Calculated properties

r2SCAN ΔSCF on r2SCAN+rVV10 geometries predicts that a surface Mo atom (bonded to O and 10 Mo, and to Cl of the adsorbate; 1.1 Å below the adsorbate-free surface's top heavy atom; one of 5 alike) beside reacted MoCl5 (split into Cl4Mo (on Mo and O) and Cl (on Mo)) on O(2×1)/Mo(110) with threefold-hollow adsorption at θ_O = 0.5 (θ = 0.89 nm⁻²) (remark: its lab check passed, but had no case like this; other products may be lower) has a binding energy of the Mo 3d5/2 photoemission line (zero at the Fermi level, calibrated using one measured line) of 228.12 eV, a Mo 3d5/2 relative binding energy (substrate line set to zero) of 0.22 eV, a ΔBE_initial(Mo 3d5/2) vs. substrate peak of 0.36 eV and a screening component of the substrate-referenced molybdenum 3d5/2 binding-energy shift of -0.14 eV.